At the r²SCAN level, substitutional Cl at an Al site of the coincidence interface joining Al-terminated θ-phase CuAl₂(001) to Ta-terminated WC-structured TaN(0001) (most stable solute position, Γ = 1/1.08 atoms/nm², 3:15 interface supercell, twisted by 15°, TaN lattice strained 0.1% and -3.7%) (remark: an idealized interface, with no sites tried inside the TaN) shows a nearest Al neighbour distance from the Cl solute of 2.24 Å, a nearest Cu neighbour distance from the Cl solute of 3.04 Å, a Bader charge on the Cl solute atom of -1.00 e and a Cl solute Voronoi volume of 20.6 Å³.